Relaxed structures from a DFT study of the etch step (*N)TiF3 + HCl(g) → *NH + TiClF3(g) (HCl breaking the last Ti-N back bond; once the site has reacted with 2 HF; Ti in place of the reacting Si atom; the site also has a dative bond to *NH; the site also has a dative bond to *NH2) on β-Si3N4(0001) with 6.0 NH2 and 6.0 NH per nm²

They can include metastable forms, forms that only their symmetry keeps from distorting, and reference structures, such as a clean host or a free molecule. Many lattices were held, and may come from another functional. Learned potentials proposed many of the starting structures, and made any amorphous part.

A slab (1 Cl, 3 F, 46 H, 68 N, 44 Si and 1 Ti atoms), relaxed in r2SCAN+rVV10 with the first 60 atoms held:
163
Lattice="13.1581 0 0 -6.5791 11.3953 0 0 0 25" pbc="T T F"
H 10.907 0.976 6
H 6.859 1.361 6
H 1.971 1.461 6
H 4.328 4.775 6
H 0.28 5.159 6
H 8.55 5.26 6
H -2.251 8.573 6
H 6.859 8.958 6
H 1.971 9.058 6
H 4.546 1.866 6.36
H -0.657 2.727 6.36
H 9.269 3.005 6.359
H -2.033 5.664 6.36
H 5.922 6.525 6.36
H 2.689 6.803 6.359
H 4.546 9.463 6.36
H -0.657 10.323 6.36
H -3.89 10.602 6.359
N 8.772 0 7.197
Si 10.487 0.212 7.197
Si 7.731 1.379 7.197
Si 1.52 2.207 7.197
N -0.203 2.392 7.197
N 4.609 2.426 7.197
N 8.752 2.779 7.197
N 2.193 3.798 7.197
Si 3.908 4.011 7.197
Si 1.152 5.177 7.197
Si 8.099 6.006 7.197
N -1.97 6.225 7.197
N 6.376 6.191 7.197
N 2.173 6.577 7.197
N -4.386 7.597 7.197
Si -2.672 7.809 7.197
Si 7.731 8.975 7.197
Si 1.52 9.804 7.197
N -0.203 9.989 7.197
N 4.609 10.023 7.197
N -4.406 10.375 7.197
N 4.386 0 8.649
N 10.985 1.02 8.649
N 1.97 1.372 8.649
N 6.783 1.406 8.649
Si 5.059 1.591 8.649
Si -1.152 2.42 8.649
Si 9.251 3.586 8.649
N -2.193 3.799 8.649
N 4.406 4.818 8.649
N 0.203 5.205 8.649
N 8.549 5.171 8.649
Si -1.52 5.389 8.649
Si 5.427 6.218 8.649
Si 2.672 7.384 8.649
N 4.386 7.597 8.649
N -2.173 8.617 8.649
N 1.97 8.969 8.649
N 6.782 9.003 8.649
Si 5.059 9.188 8.649
Si -1.152 10.017 8.649
Si -3.908 11.183 8.649
Si 10.495 0.194 10.104
Si 7.744 1.383 10.094
N -0.226 2.4 10.107
N 4.618 2.417 10.089
N 8.755 2.793 10.091
Si 3.911 3.998 10.102
Si 1.162 5.174 10.103
Si 8.08 6.01 10.097
N -1.946 6.223 10.092
N 6.357 6.191 10.092
N 2.177 6.583 10.091
N 8.77 7.593 10.124
Si -2.668 7.802 10.1
Si 7.738 8.981 10.1
Si 1.506 9.805 10.098
N -0.215 9.989 10.089
N 4.624 10.011 10.096
N -4.374 10.359 10.08
N 2.2 11.392 10.118
Si 1.505 2.183 10.158
N 2.194 3.781 10.169
N 6.808 1.408 11.54
Si 5.097 1.594 11.539
Si -1.226 2.423 11.514
Si 9.219 3.619 11.546
Si 2.67 7.407 11.543
N -2.174 8.61 11.548
N 1.944 8.971 11.548
Si -1.161 10.008 11.546
Si -3.889 11.183 11.522
N 4.399 0.011 11.622
N 10.984 0.991 11.576
N 1.876 1.3 11.6
N 10.934 3.823 11.607
N 4.39 4.819 11.551
N 0.224 5.176 11.566
N 8.52 5.19 11.553
Si -1.502 5.396 11.551
Si 5.413 6.215 11.553
N 4.387 7.605 11.635
N 6.804 9.043 11.561
Si 5.081 9.19 11.561
N 4.649 2.49 12.907
N 8.733 2.733 12.923
N 6.42 6.234 12.929
N -2.009 6.263 12.93
N 2.173 6.536 12.923
N -0.173 10 12.933
N 4.544 10.034 12.94
Si 10.439 0.191 13.036
Si 7.709 1.363 13.018
N -0.339 2.464 13.016
Si 3.95 4.027 13.021
Si 1.163 5.177 13.029
Si 8.114 6.04 13.009
Si -2.67 7.838 13.021
Si 7.727 8.991 13.032
Si 1.519 9.793 13.016
N -4.386 10.377 12.955
N 2.16 11.387 13.145
N -4.377 7.627 13.157
N 2.222 3.787 13.298
H -0.266 3.423 13.368
Ti 1.427 1.427 13.545
H 4.323 1.858 13.634
H -2.423 5.633 13.619
H 2.913 6.518 13.626
H 6.078 6.911 13.614
H 4.165 9.394 13.637
H -3.617 10.302 13.624
H -0.53 10.656 13.627
H -1.006 2.074 13.707
H 9.412 2.831 13.672
F 0.215 0.224 14.141
H 2.131 3.622 14.307
N 6.756 1.309 14.439
N 4.389 4.916 14.433
N 0.186 5.104 14.425
N 8.671 5.205 14.42
N -2.252 8.732 14.422
N 6.729 8.845 14.43
N 2.077 8.979 14.429
N 10.861 1.028 14.498
F 3.026 1.057 14.499
H 8.259 4.301 14.61
H 5.368 5.122 14.575
H -0.549 5.769 14.599
H 1.738 8.044 14.61
H -1.293 8.969 14.625
H 6.146 9.645 14.632
H 6.094 2.029 14.68
H 11.694 0.731 14.992
H 10.096 1.176 15.142
F 1.042 2.402 15.148
H 7.08 0.798 15.246
H 0.358 4.446 15.172
H 3.944 4.641 15.299
H 8.679 5.774 15.257
H -2.789 8.583 15.264
H 7.257 8.593 15.258
H 2.072 9.538 15.273
H 3.777 0.416 15.844
Cl -2.122 11.335 16.859

A slab (1 Cl, 3 F, 46 H, 68 N, 44 Si and 1 Ti atoms), relaxed in r2SCAN+rVV10 with the first 60 atoms held:
163
Lattice="13.1581 0 0 -6.5791 11.3953 0 0 0 25" pbc="T T F"
H 10.907 0.976 6
H 6.859 1.361 6
H 1.971 1.461 6
H 4.328 4.775 6
H 0.28 5.159 6
H 8.55 5.26 6
H -2.251 8.573 6
H 6.859 8.958 6
H 1.971 9.058 6
H 4.546 1.866 6.36
H -0.657 2.727 6.36
H 9.269 3.005 6.359
H -2.033 5.664 6.36
H 5.922 6.525 6.36
H 2.689 6.803 6.359
H 4.546 9.463 6.36
H -0.657 10.323 6.36
H -3.89 10.602 6.359
N 8.772 0 7.197
Si 10.487 0.212 7.197
Si 7.731 1.379 7.197
Si 1.52 2.207 7.197
N -0.203 2.392 7.197
N 4.609 2.426 7.197
N 8.752 2.779 7.197
N 2.193 3.798 7.197
Si 3.908 4.011 7.197
Si 1.152 5.177 7.197
Si 8.099 6.006 7.197
N -1.97 6.225 7.197
N 6.376 6.191 7.197
N 2.173 6.577 7.197
N -4.386 7.597 7.197
Si -2.672 7.809 7.197
Si 7.731 8.975 7.197
Si 1.52 9.804 7.197
N -0.203 9.989 7.197
N 4.609 10.023 7.197
N -4.406 10.375 7.197
N 4.386 0 8.649
N 10.985 1.02 8.649
N 1.97 1.372 8.649
N 6.783 1.406 8.649
Si 5.059 1.591 8.649
Si -1.152 2.42 8.649
Si 9.251 3.586 8.649
N -2.193 3.799 8.649
N 4.406 4.818 8.649
N 0.203 5.205 8.649
N 8.549 5.171 8.649
Si -1.52 5.389 8.649
Si 5.427 6.218 8.649
Si 2.672 7.384 8.649
N 4.386 7.597 8.649
N -2.173 8.617 8.649
N 1.97 8.969 8.649
N 6.782 9.003 8.649
Si 5.059 9.188 8.649
Si -1.152 10.017 8.649
Si -3.908 11.183 8.649
N 8.784 0.007 10.13
Si 10.506 0.204 10.113
Si 7.739 1.389 10.098
Si 1.507 2.202 10.104
N -0.22 2.406 10.119
N 4.627 2.423 10.082
N 8.761 2.789 10.093
Si 3.916 3.998 10.107
Si 1.159 5.186 10.11
Si 8.08 6.003 10.099
N -1.948 6.222 10.086
N 6.353 6.174 10.096
N 2.174 6.59 10.094
N 8.77 7.586 10.113
Si -2.672 7.802 10.1
Si 7.739 8.975 10.098
Si 1.509 9.813 10.098
N -0.214 9.987 10.091
N 4.624 10.015 10.095
N -4.391 10.368 10.091
N 2.193 3.796 10.182
N 1.984 1.328 11.48
N 6.793 1.423 11.545
Si 5.073 1.57 11.527
Si 9.233 3.609 11.547
Si -1.521 5.4 11.545
Si 2.68 7.422 11.536
N -2.182 8.599 11.549
N 1.955 8.981 11.546
N 6.8 8.989 11.546
Si 5.092 9.181 11.549
N 11.018 0.994 11.594
Si -1.173 2.423 11.57
N 10.952 3.812 11.612
N 4.38 4.808 11.574
N 0.216 5.192 11.581
N 8.523 5.177 11.551
Si 5.412 6.208 11.559
N 4.392 7.6 11.629
Si -1.163 9.987 11.554
Si -3.892 11.164 11.553
N -2.175 11.382 11.629
H 2.259 1.952 12.231
N 4.495 2.437 12.871
N 8.74 2.722 12.92
N 6.415 6.217 12.938
N -2.04 6.261 12.913
N 2.194 6.56 12.92
N -0.165 9.981 12.937
N 4.573 10.032 12.933
N -4.407 10.324 12.938
Si 10.443 0.174 13.035
Si 7.707 1.361 13.014
Si 3.929 4.019 13.045
Si 8.112 6.02 13.012
Si -2.699 7.84 13.037
Si 7.721 8.973 13.024
Si 1.526 9.792 13.019
Si 1.111 5.268 13.053
N 8.759 7.605 13.137
N 2.162 11.389 13.137
N -0.396 2.571 13.187
H -0.605 3.539 13.466
N 2.171 3.893 13.497
H 4.207 1.816 13.627
H -2.43 5.632 13.615
H 2.921 6.564 13.634
H 6.086 6.909 13.616
H 4.228 9.389 13.645
H -0.528 10.626 13.637
H -1.123 2.057 13.75
H 9.342 2.91 13.713
H -4.226 10.826 13.803
N 6.726 1.31 14.419
N 8.667 5.191 14.424
N 0.103 5.285 14.437
N 6.732 8.881 14.433
N 2.102 8.994 14.434
N 10.909 0.93 14.504
H 2.317 4.191 14.475
N 4.452 4.854 14.457
H 5.428 5.115 14.494
H -0.631 5.977 14.496
N -2.183 8.5 14.531
F 0.529 0.565 14.644
H 6.031 2.013 14.62
H -1.208 8.764 14.58
H 6.173 9.698 14.637
H 8.191 4.341 14.695
H 1.741 8.081 14.669
Ti 1.054 2.3 14.807
H -2.745 9.238 14.935
H 11.744 0.644 14.997
H 10.214 1.287 15.141
H 8.815 5.79 15.227
H 7.115 0.91 15.26
H 4.139 4.47 15.343
H 0.499 5.057 15.342
H 7.256 8.612 15.258
H 2.179 9.581 15.254
Cl 3.098 1.173 15.359
F -0.379 2.53 15.852
F 1.784 3.551 16.009

A slab (1 Cl, 3 F, 46 H, 68 N, 44 Si and 1 Ti atoms), relaxed in r2SCAN+rVV10 with the first 60 atoms held:
163
Lattice="13.1581 0 0 -6.5791 11.3953 0 0 0 25" pbc="T T F"
H 10.907 0.976 6
H 6.859 1.361 6
H 1.971 1.461 6
H 4.328 4.775 6
H 0.28 5.159 6
H 8.55 5.26 6
H -2.251 8.573 6
H 6.859 8.958 6
H 1.971 9.058 6
H 4.546 1.866 6.36
H -0.657 2.727 6.36
H 9.269 3.005 6.359
H -2.033 5.664 6.36
H 5.922 6.525 6.36
H 2.689 6.803 6.359
H 4.546 9.463 6.36
H -0.657 10.323 6.36
H -3.89 10.602 6.359
N 8.772 0 7.197
Si 10.487 0.212 7.197
Si 7.731 1.379 7.197
Si 1.52 2.207 7.197
N -0.203 2.392 7.197
N 4.609 2.426 7.197
N 8.752 2.779 7.197
N 2.193 3.798 7.197
Si 3.908 4.011 7.197
Si 1.152 5.177 7.197
Si 8.099 6.006 7.197
N -1.97 6.225 7.197
N 6.376 6.191 7.197
N 2.173 6.577 7.197
N -4.386 7.597 7.197
Si -2.672 7.809 7.197
Si 7.731 8.975 7.197
Si 1.52 9.804 7.197
N -0.203 9.989 7.197
N 4.609 10.023 7.197
N -4.406 10.375 7.197
N 4.386 0 8.649
N 10.985 1.02 8.649
N 1.97 1.372 8.649
N 6.783 1.406 8.649
Si 5.059 1.591 8.649
Si -1.152 2.42 8.649
Si 9.251 3.586 8.649
N -2.193 3.799 8.649
N 4.406 4.818 8.649
N 0.203 5.205 8.649
N 8.549 5.171 8.649
Si -1.52 5.389 8.649
Si 5.427 6.218 8.649
Si 2.672 7.384 8.649
N 4.386 7.597 8.649
N -2.173 8.617 8.649
N 1.97 8.969 8.649
N 6.782 9.003 8.649
Si 5.059 9.188 8.649
Si -1.152 10.017 8.649
Si -3.908 11.183 8.649
Si 10.495 0.194 10.103
Si 7.743 1.383 10.096
N -0.226 2.399 10.107
N 4.619 2.416 10.09
N 8.754 2.793 10.09
Si 3.912 3.997 10.102
Si 1.163 5.173 10.103
Si 8.08 6.01 10.096
N -1.945 6.224 10.092
N 6.357 6.192 10.092
N 2.178 6.583 10.091
N 8.77 7.593 10.123
Si -2.669 7.802 10.099
Si 7.738 8.981 10.1
Si 1.507 9.806 10.098
N -0.216 9.989 10.09
N 4.624 10.011 10.096
N -4.373 10.358 10.08
N 2.2 11.392 10.115
Si 1.504 2.183 10.159
N 2.195 3.78 10.169
N 6.809 1.404 11.544
Si 5.1 1.595 11.542
Si -1.225 2.422 11.515
Si 9.221 3.62 11.542
Si -1.5 5.396 11.55
Si 2.669 7.408 11.544
N -2.178 8.611 11.548
N 1.942 8.971 11.548
Si -1.163 10.008 11.545
Si -3.89 11.183 11.522
N 4.399 0.011 11.627
N 10.983 0.991 11.575
N 1.874 1.299 11.601
N 10.936 3.824 11.605
N 4.39 4.819 11.551
N 0.226 5.176 11.565
N 8.523 5.193 11.551
Si 5.412 6.215 11.552
N 4.387 7.605 11.636
N 6.804 9.042 11.561
Si 5.081 9.191 11.561
N 4.649 2.491 12.911
N 8.733 2.736 12.915
N 6.421 6.232 12.927
N -2.007 6.263 12.929
N 2.171 6.538 12.924
N -0.173 9.992 12.933
N 4.546 10.038 12.939
Si 10.437 0.194 13.036
Si 7.715 1.367 13.027
N -0.341 2.459 13.017
Si 3.951 4.029 13.023
Si 1.163 5.176 13.029
Si 8.114 6.037 13.008
Si -2.672 7.836 13.019
Si 7.726 8.989 13.032
Si 1.521 9.794 13.016
N -4.391 10.379 12.957
N 2.158 11.385 13.138
N -4.377 7.625 13.155
N 2.223 3.789 13.297
H -0.27 3.416 13.375
Ti 1.423 1.42 13.546
H 4.314 1.861 13.636
H -2.416 5.632 13.619
H 2.911 6.521 13.627
H 6.076 6.904 13.616
H 4.176 9.396 13.64
H -3.624 10.307 13.628
H -1.01 2.064 13.705
H 9.382 2.864 13.684
H -0.564 10.596 13.651
F 0.213 0.222 14.156
H 2.128 3.615 14.305
N 4.39 4.92 14.434
N 0.183 5.097 14.422
N 8.668 5.205 14.422
N -2.255 8.726 14.425
N 6.73 8.843 14.431
N 2.076 8.983 14.431
N 10.854 1.031 14.498
F 3.029 1.051 14.502
N 6.846 1.401 14.494
H 8.246 4.308 14.626
H 5.37 5.12 14.579
H -0.551 5.763 14.601
H 1.739 8.051 14.625
H 6.158 9.648 14.644
H 6.102 2.055 14.676
H -1.293 8.924 14.652
H 11.675 0.728 15.006
H 10.082 1.203 15.127
F 1.046 2.399 15.148
H 6.893 0.671 15.186
H 0.364 4.445 15.172
H 3.941 4.649 15.3
H 8.687 5.78 15.254
H -2.808 8.576 15.256
H 7.253 8.569 15.254
H 2.11 9.548 15.269
H 3.815 0.411 15.802
Cl -2.019 11.326 16.772

A slab (1 Cl, 3 F, 46 H, 68 N, 44 Si and 1 Ti atoms), relaxed in r2SCAN+rVV10 with the first 60 atoms held:
163
Lattice="13.1581 0 0 -6.5791 11.3953 0 0 0 25" pbc="T T F"
H 10.907 0.976 6
H 6.859 1.361 6
H 1.971 1.461 6
H 4.328 4.775 6
H 0.28 5.159 6
H 8.55 5.26 6
H -2.251 8.573 6
H 6.859 8.958 6
H 1.971 9.058 6
H 4.546 1.866 6.36
H -0.657 2.727 6.36
H 9.269 3.005 6.359
H -2.033 5.664 6.36
H 5.922 6.525 6.36
H 2.689 6.803 6.359
H 4.546 9.463 6.36
H -0.657 10.323 6.36
H -3.89 10.602 6.359
N 8.772 0 7.197
Si 10.487 0.212 7.197
Si 7.731 1.379 7.197
Si 1.52 2.207 7.197
N -0.203 2.392 7.197
N 4.609 2.426 7.197
N 8.752 2.779 7.197
N 2.193 3.798 7.197
Si 3.908 4.011 7.197
Si 1.152 5.177 7.197
Si 8.099 6.006 7.197
N -1.97 6.225 7.197
N 6.376 6.191 7.197
N 2.173 6.577 7.197
N -4.386 7.597 7.197
Si -2.672 7.809 7.197
Si 7.731 8.975 7.197
Si 1.52 9.804 7.197
N -0.203 9.989 7.197
N 4.609 10.023 7.197
N -4.406 10.375 7.197
N 4.386 0 8.649
N 10.985 1.02 8.649
N 1.97 1.372 8.649
N 6.783 1.406 8.649
Si 5.059 1.591 8.649
Si -1.152 2.42 8.649
Si 9.251 3.586 8.649
N -2.193 3.799 8.649
N 4.406 4.818 8.649
N 0.203 5.205 8.649
N 8.549 5.171 8.649
Si -1.52 5.389 8.649
Si 5.427 6.218 8.649
Si 2.672 7.384 8.649
N 4.386 7.597 8.649
N -2.173 8.617 8.649
N 1.97 8.969 8.649
N 6.782 9.003 8.649
Si 5.059 9.188 8.649
Si -1.152 10.017 8.649
Si -3.908 11.183 8.649
N 8.771 0.009 10.114
Si 10.487 0.196 10.097
Si 7.739 1.396 10.099
N -0.223 2.395 10.098
N 4.61 2.418 10.088
N 8.759 2.799 10.095
Si 3.905 4.002 10.107
Si 1.16 5.182 10.119
Si 8.083 6.006 10.096
N -1.946 6.217 10.1
N 6.36 6.193 10.09
N 2.179 6.59 10.096
N 8.771 7.59 10.126
Si -2.666 7.799 10.1
Si 7.735 8.972 10.097
Si 1.508 9.816 10.093
N -0.214 9.99 10.086
N 4.621 10.017 10.091
N -4.361 10.337 10.07
Si 1.507 2.174 10.158
N 2.186 3.778 10.177
N 6.797 1.427 11.544
Si 5.082 1.608 11.549
Si -1.223 2.401 11.501
N 4.383 4.835 11.549
Si 5.412 6.223 11.547
Si 2.675 7.436 11.537
N -2.177 8.62 11.547
N 1.955 8.999 11.543
Si -1.147 10.009 11.547
Si -3.866 11.163 11.495
N 4.408 0.007 11.628
N 10.972 0.995 11.561
N 1.881 1.26 11.59
Si 9.23 3.618 11.555
N 10.955 3.811 11.64
N 0.235 5.22 11.596
N 8.537 5.193 11.55
Si -1.492 5.397 11.568
N 4.393 7.618 11.63
N 6.798 9.055 11.558
Si 5.072 9.207 11.563
H 0.524 3.167 12.708
N -0.155 2.421 12.877
N 4.595 2.506 12.904
N 8.728 2.75 12.935
N 6.433 6.236 12.91
N -2.015 6.269 12.94
N 2.169 6.626 12.941
N -0.162 10.005 12.935
N 4.525 10.055 12.937
Si 10.445 0.23 13.038
Si 7.703 1.381 13.021
Si 3.939 4.068 13.036
Si 8.122 6.045 13.001
Si -2.668 7.845 13.018
Si 7.705 8.979 13.031
Si 1.533 9.813 13.018
N -4.423 10.41 12.969
Si 1.156 5.283 13.093
N -4.375 7.641 13.142
N 8.743 0.017 13.158
N 2.225 3.924 13.317
Ti 1.398 1.128 13.536
H 4.263 1.875 13.63
H 9.471 2.744 13.632
H -2.446 5.645 13.625
H 2.91 6.619 13.642
H 6.068 6.868 13.624
H 4.136 9.415 13.63
H -3.632 10.284 13.613
H -0.515 10.676 13.619
H -0.669 2.68 13.717
F 0.066 0.074 14.098
H 2.061 3.514 14.24
N 10.832 1.179 14.437
N 6.717 1.309 14.421
N 4.443 4.934 14.439
N 8.686 5.229 14.416
N -2.276 8.771 14.408
N 6.726 8.804 14.434
N 2.092 9.019 14.444
F 3.04 0.945 14.472
N 0.242 5.267 14.529
H 6.056 2.037 14.642
H 8.347 4.289 14.573
H 5.428 5.058 14.623
H -0.588 5.828 14.63
H -1.319 9.019 14.61
H 1.733 8.099 14.659
H 6.118 9.573 14.672
H 11.741 1.054 14.862
H 10.115 1.138 15.15
F 1.033 2.204 15.059
H 0.271 4.471 15.15
H 7.065 0.848 15.248
H 7.248 8.505 15.249
H 3.923 4.753 15.288
H 8.65 5.777 15.266
H -2.796 8.584 15.254
H 2.105 9.606 15.268
H 3.833 0.342 15.832
Cl -2.073 11.289 16.862

A slab (3 F, 45 H, 68 N, 44 Si and 1 Ti atoms), relaxed in r2SCAN+rVV10 with the first 60 atoms held:
161
Lattice="13.1581 0 0 -6.5791 11.3953 0 0 0 25" pbc="T T F"
H 10.907 0.976 6
H 6.859 1.361 6
H 1.971 1.461 6
H 4.328 4.775 6
H 0.28 5.159 6
H 8.55 5.26 6
H -2.251 8.573 6
H 6.859 8.958 6
H 1.971 9.058 6
H 4.546 1.866 6.36
H -0.657 2.727 6.36
H 9.269 3.005 6.359
H -2.033 5.664 6.36
H 5.922 6.525 6.36
H 2.689 6.803 6.359
H 4.546 9.463 6.36
H -0.657 10.323 6.36
H -3.89 10.602 6.359
N 8.772 0 7.197
Si 10.487 0.212 7.197
Si 7.731 1.379 7.197
Si 1.52 2.207 7.197
N -0.203 2.392 7.197
N 4.609 2.426 7.197
N 8.752 2.779 7.197
N 2.193 3.798 7.197
Si 3.908 4.011 7.197
Si 1.152 5.177 7.197
Si 8.099 6.006 7.197
N -1.97 6.225 7.197
N 6.376 6.191 7.197
N 2.173 6.577 7.197
N -4.386 7.597 7.197
Si -2.672 7.809 7.197
Si 7.731 8.975 7.197
Si 1.52 9.804 7.197
N -0.203 9.989 7.197
N 4.609 10.023 7.197
N -4.406 10.375 7.197
N 4.386 0 8.649
N 10.985 1.02 8.649
N 1.97 1.372 8.649
N 6.783 1.406 8.649
Si 5.059 1.591 8.649
Si -1.152 2.42 8.649
Si 9.251 3.586 8.649
N -2.193 3.799 8.649
N 4.406 4.818 8.649
N 0.203 5.205 8.649
N 8.549 5.171 8.649
Si -1.52 5.389 8.649
Si 5.427 6.218 8.649
Si 2.672 7.384 8.649
N 4.386 7.597 8.649
N -2.173 8.617 8.649
N 1.97 8.969 8.649
N 6.782 9.003 8.649
Si 5.059 9.188 8.649
Si -1.152 10.017 8.649
Si -3.908 11.183 8.649
Si 10.496 0.194 10.103
Si 7.744 1.383 10.093
N -0.226 2.401 10.106
N 4.619 2.417 10.089
N 8.753 2.793 10.091
Si 3.911 3.997 10.102
Si 1.163 5.173 10.104
Si 8.08 6.01 10.096
N -1.945 6.224 10.092
N 6.357 6.191 10.092
N 2.178 6.583 10.091
N 8.771 7.592 10.126
Si -2.667 7.802 10.1
Si 7.74 8.982 10.1
Si 1.506 9.805 10.098
N -0.215 9.989 10.089
N 4.626 10.012 10.096
N -4.372 10.358 10.081
N 2.2 11.392 10.119
Si 1.505 2.181 10.161
N 2.194 3.78 10.17
N 6.807 1.406 11.54
Si 5.094 1.595 11.542
Si -1.226 2.424 11.512
Si 9.218 3.618 11.545
Si -1.501 5.396 11.55
Si 2.672 7.408 11.541
N -2.172 8.61 11.549
N 1.946 8.971 11.547
Si -1.161 10.009 11.547
Si -3.89 11.186 11.526
N 4.4 0.011 11.624
N 10.983 0.991 11.576
N 1.877 1.301 11.601
N 10.932 3.824 11.603
N 4.392 4.818 11.552
N 0.225 5.177 11.567
N 8.517 5.188 11.553
Si 5.412 6.214 11.552
N 4.389 7.605 11.634
N 6.807 9.04 11.561
Si 5.085 9.189 11.559
N 4.655 2.489 12.915
N 8.736 2.73 12.925
N 6.421 6.236 12.928
N -2.013 6.259 12.93
N 2.175 6.538 12.921
N -0.17 9.999 12.935
N 4.548 10.034 12.938
Si 10.443 0.19 13.035
Si 7.71 1.36 13.013
N -0.344 2.472 13.012
Si 3.953 4.025 13.024
Si 1.166 5.179 13.031
Si 8.113 6.039 13.008
Si -2.671 7.836 13.018
Si 7.73 8.991 13.032
Si 1.522 9.792 13.015
N -4.386 10.373 12.955
N 2.164 11.386 13.149
N -4.376 7.624 13.161
N 2.226 3.791 13.302
H -0.272 3.433 13.355
Ti 1.43 1.435 13.558
H 4.293 1.856 13.629
H -2.438 5.629 13.612
H 2.916 6.519 13.623
H 6.078 6.915 13.612
H 4.178 9.392 13.637
H -3.634 10.329 13.646
H -0.521 10.662 13.626
H -1.005 2.085 13.706
H 9.437 2.802 13.656
F 0.215 0.23 14.161
H 2.131 3.621 14.311
N 6.747 1.289 14.436
N 4.394 4.922 14.432
N 0.205 5.123 14.438
N 8.671 5.201 14.418
N -2.239 8.723 14.428
N 6.73 8.846 14.43
N 2.084 8.975 14.425
N 10.857 1.026 14.5
F 2.996 1.099 14.474
H 8.277 4.284 14.586
H 5.373 5.128 14.574
H -0.565 5.753 14.586
H 1.749 8.04 14.611
H -1.265 8.919 14.606
H 6.164 9.658 14.636
H 6.084 2.018 14.651
H 11.705 0.751 14.982
H 0.327 4.41 15.145
H 10.095 1.146 15.152
F 1.004 2.426 15.154
H 7.176 0.9 15.263
H 3.945 4.652 15.298
H 8.642 5.76 15.262
H -2.738 8.48 15.272
H 7.259 8.585 15.254
H 2.111 9.535 15.267

A slab (46 H, 68 N and 44 Si atoms), relaxed in r2SCAN+rVV10 with the first 60 atoms held:
158
Lattice="13.1581 0 0 -6.5791 11.3953 0 0 0 25" pbc="T T F"
H 10.907 0.976 6
H 6.859 1.361 6
H 1.971 1.461 6
H 4.328 4.775 6
H 0.28 5.159 6
H 8.55 5.26 6
H -2.251 8.573 6
H 6.859 8.958 6
H 1.971 9.058 6
H 4.546 1.866 6.36
H -0.657 2.727 6.36
H 9.269 3.005 6.359
H -2.033 5.664 6.36
H 5.922 6.525 6.36
H 2.689 6.803 6.359
H 4.546 9.463 6.36
H -0.657 10.323 6.36
H -3.89 10.602 6.359
N 8.772 0 7.197
Si 10.487 0.212 7.197
Si 7.731 1.379 7.197
Si 1.52 2.207 7.197
N -0.203 2.392 7.197
N 4.609 2.426 7.197
N 8.752 2.779 7.197
N 2.193 3.798 7.197
Si 3.908 4.011 7.197
Si 1.152 5.177 7.197
Si 8.099 6.006 7.197
N -1.97 6.225 7.197
N 6.376 6.191 7.197
N 2.173 6.577 7.197
N -4.386 7.597 7.197
Si -2.672 7.809 7.197
Si 7.731 8.975 7.197
Si 1.52 9.804 7.197
N -0.203 9.989 7.197
N 4.609 10.023 7.197
N -4.406 10.375 7.197
N 4.386 0 8.649
N 10.985 1.02 8.649
N 1.97 1.372 8.649
N 6.783 1.406 8.649
Si 5.059 1.591 8.649
Si -1.152 2.42 8.649
Si 9.251 3.586 8.649
N -2.193 3.799 8.649
N 4.406 4.818 8.649
N 0.203 5.205 8.649
N 8.549 5.171 8.649
Si -1.52 5.389 8.649
Si 5.427 6.218 8.649
Si 2.672 7.384 8.649
N 4.386 7.597 8.649
N -2.173 8.617 8.649
N 1.97 8.969 8.649
N 6.782 9.003 8.649
Si 5.059 9.188 8.649
Si -1.152 10.017 8.649
Si -3.908 11.183 8.649
N 8.77 0.007 10.129
Si 10.492 0.202 10.1
Si 7.738 1.398 10.101
Si 1.501 2.215 10.088
N -0.224 2.397 10.098
N 4.629 2.419 10.094
N 8.763 2.797 10.1
Si 3.917 4.001 10.111
Si 1.159 5.191 10.114
Si 8.086 6.002 10.101
N -1.956 6.211 10.096
N 6.361 6.188 10.092
N 2.182 6.594 10.098
N 8.773 7.589 10.133
Si -2.665 7.795 10.101
Si 7.739 8.977 10.1
Si 1.51 9.81 10.098
N -0.214 9.985 10.092
N 4.619 10.013 10.094
N -4.384 10.361 10.086
N 2.195 3.801 10.156
N 2.018 1.322 11.434
Si 5.069 1.576 11.546
Si -3.887 11.162 11.54
N 10.986 1.002 11.557
N 6.791 1.431 11.557
Si -1.16 2.406 11.567
Si 9.257 3.607 11.561
N 4.42 4.8 11.571
N 0.223 5.226 11.577
N 8.542 5.18 11.557
Si -1.497 5.391 11.562
Si 5.421 6.212 11.555
Si 2.674 7.412 11.552
N 4.393 7.604 11.643
N -2.168 8.602 11.553
N 1.962 8.984 11.551
N 6.803 9.032 11.56
Si 5.082 9.191 11.556
Si -1.147 9.992 11.556
N -2.179 3.801 11.664
N -2.171 11.376 11.66
H 2.344 1.946 12.16
N 4.487 2.435 12.913
N 8.755 2.73 12.941
N 6.44 6.247 12.922
N -2.031 6.259 12.932
N 2.174 6.566 12.947
N -0.148 9.996 12.942
N 4.567 10.059 12.938
Si 10.466 0.229 13.019
Si 7.722 1.37 13.013
N -0.181 2.368 12.961
Si 8.129 6.033 13.01
Si -2.679 7.837 13.02
Si 7.725 8.992 13.031
Si 1.545 9.804 13.019
N -4.424 10.377 12.967
Si 3.93 4.05 13.059
Si 1.129 5.215 13.062
N 8.761 0.004 13.176
H 0.338 1.531 13.185
N -4.382 7.627 13.183
H 1.802 3.046 13.435
N 2.245 3.951 13.364
H 9.511 2.677 13.625
H -2.453 5.625 13.613
H 2.935 6.523 13.624
H 6.094 6.919 13.608
H 4.165 9.424 13.628
H -0.503 10.664 13.626
H 4.242 1.803 13.668
H -0.429 2.958 13.745
H -3.687 10.344 13.672
N 6.708 1.325 14.419
N 4.499 4.905 14.44
N 0.094 5.147 14.44
N 8.68 5.198 14.42
N -2.228 8.731 14.43
N 6.715 8.896 14.432
N 2.115 8.993 14.436
N 10.846 1.101 14.467
H 8.383 4.239 14.54
H 5.48 5.117 14.546
H -0.617 5.857 14.543
H 6.121 2.134 14.577
H 1.8 8.043 14.584
H -1.242 8.904 14.574
H 6.058 9.651 14.575
H 11.803 1.316 14.699
H 10.348 0.76 15.28
H 7.208 1.083 15.266
H 4.042 4.675 15.31
H 0.585 4.973 15.306
H 8.608 5.723 15.281
H -2.674 8.411 15.28
H 7.22 8.689 15.285
H 2.05 9.542 15.283
